According to revPBE, the (100) surface of AuCuSn2 in Pnnm (10.5 Å film) (remark: doubtful: it includes the strain energy of another functional's geometry) has an E_surf of 0.72 J m⁻².
According to SevenNet-0 (machine-learned potential), the (100) Zr2N surface in P42/mnm (10.7 Å film) has an E_surf of 1.70 J m⁻².
At the PBEsol level, the (110) zinc-blende ZnS surface in F-43m (9.5 Å film) shows an E_surf of 0.53 J m⁻².
According to LDA, the (010) AlGa2As3 surface in Imm2 (6.0 Å film) (remark: doubtful: it includes the strain energy of another functional's geometry) has an E_surf of 0.83 J m⁻².
At the LAK level, the (001) m-HfO2 surface (10.3 Å film) (remark: doubtful: it includes the strain energy of another functional's geometry) shows an E_surf of 1.60 J m⁻².
According to PBEsol, the (11-20) ordered Mg2Si0.5Ge0.5 surface in R-3m (11.2 Å film) has an E_surf of 0.89 J m⁻².
At the PBE level, the (110) surface of YSc4N5 in I4/m (20.4 Å film) (remark: doubtful: it includes the strain energy of another functional's geometry) shows an E_surf of 1.77 J m⁻².
According to EAM (force field), the (111) NiW3 surface in Pm-3m (11.2 Å film) has an E_surf of 2.08 J m⁻².